PBE+D3(BJ) predicts that the point defect Cd_Ga in GaIn3SSe3 in #156 (1 in 4) has a lattice constant a of 3.964 Å, a lattice constant c of 16.09 Å, a mean dopant–neighbour distance over the 4 closest atoms of 2.671 Å and a volumetric strain based on volume per atom of 0.501 %.

PBE+D3(BJ) gives a sheet of Nb2O5 in P21/m (1 layer) a calculated E_g^dir of 2.961 eV. Experiment gives bulk Nb2O5 (orthorhombic, Pbam) a band gap of 3.5 eV.